Simulation summary

## the Σ19 (532)[-111] symmetric tilt grain boundary in bcc Ta
r2SCAN meta-GGA results
remark: not checked against measurements
ideal brittle fracture energy of the perfect lattice on the GB planes: 5.73 J m⁻²